Simulation summary

With HSE, we obtain for Ba2Cu2PAs (P-6m2) (+1.5% biaxial strain in the (10-10) plane) a calculated energy band gap of 0.0 eV.
With GW (G0W0 from HSE06), we obtain for Mg4CoSTe4 (I-4) a calculated energy band gap of 3.5 eV.
With HSE, we obtain for WHfSSe2Te (P3m1) a calculated energy band gap of 0.0 eV.
Calculations on CuAg5Sn2 (Pm) (-1% uniaxial strain along [001]) with r²SCAN yield a calculated energy band gap of 0.0 eV.
Calculations on ZnHgSSe (P3m1) (under biaxial strain of -3% in the (10-10) plane) with M11 yield a calculated energy band gap of 5.6 eV.
With DD-r2SCANH, we obtain for spinel Ni2GeO4 (at 5 GPa) a calculated energy band gap of 3.9 eV.
With HSE, we obtain for V2Mo2Se3Te5 (Cm) (at 8 GPa) a calculated energy band gap of 0.0 eV.
With HSE06+D3(BJ), we obtain for C12H14Cl2N2O8 (P-1) a calculated energy band gap of 4.7 eV.
With M08-SO, we obtain for LaSc3As4Se4 (Pm) a calculated energy band gap of 2.4 eV.
Calculations on MgPbS2 (Pmc2_1) (at the lattice parameters of MgHgS2) with DD-RSH-CAM yield a calculated energy band gap of 1.4 eV.
Calculations on Ti4O5 (I4/m) (+1% uniaxial strain along [001]) with HSE12s yield a calculated energy band gap of 0.0 eV.
Calculations on Ba4SnGe3O12 (P1) (under biaxial strain of -1% in the (001) plane) with r2SCAN0 yield a calculated energy band gap of 5.7 eV.
Calculations on W6Ru7 (R-3m) with HSE yield a calculated energy band gap of 0.0 eV.
With HSE, we obtain for Ga4B3P7 (Imm2) (at the lattice parameters of Al4B3P7) a calculated energy band gap of 1.3 eV.
Calculations on O (P4_2/mnm) with HSE06+D3 yield a calculated energy band gap of 4.1 eV.
With r²SCAN, we obtain for Ag4CuCl5 (R3m) (under biaxial strain of +2.4% in the (0001) plane) a calculated energy band gap of 0.5 eV.
With DD-PBE0, we obtain for cubic AlN (F-43m) (at 3 GPa) a calculated energy band gap of 5.0 eV. In the lab, AlN (zincblende, F-43m) at ambient pressure shows a band gap of 5.34 eV.
Calculations on GeS2 (Fd-3m) with HSE yield a calculated energy band gap of 1.1 eV. In the lab, GeS2 (phase not stated) shows a band gap of 3.4 eV.
Calculations on Li2ZnGeS4 (Pmn2_1) with HSE yield a calculated energy band gap of 3.5 eV. Measurements on Li2ZnGeS4 (β, monoclinic, Pc) find a band gap of 3.49 eV.
With r²SCAN, we obtain for BaSrGeAs2 (P21) (-0.75% biaxial strain in the (001) plane) a calculated energy band gap of 0.7 eV.
Calculations on CH7B3O (P-1) with r2SCAN+D3(BJ) yield a calculated energy band gap of 4.7 eV.
Calculations on CdNbPt2 (P4/mmm) with GGA-PBEsol yield a calculated energy band gap of 0.0 eV.
Calculations on RbKIn2P2O (I4mm) with HSE yield a calculated energy band gap of 0.0 eV.
Calculations on YNi2Ga (P63/mmc) with LDA yield a calculated energy band gap of 0.0 eV.